Calculated properties

RbNaMgO2 [C2/c, no. 15], (001)-oriented surface, slab thickness = 4.6 Å by HLE16 => electron affinity (EA) 1.40 eV
SbBO3, phosphorus incorporated on the antimony sublattice in a sheet, substitution level 1/6 by r2SCAN meta-GGA (remark: doubtful) => electron affinity (EA) 2.32 eV
WSSe [Pnma, no. 62], 2D sheet, 3-layer-thick film by rVV10 => electron affinity (EA) 4.01 eV
InGaB2As4 [P1], (010) surface, 3.7 Å film by GGA-PBEsol => electron affinity (EA) 4.05 eV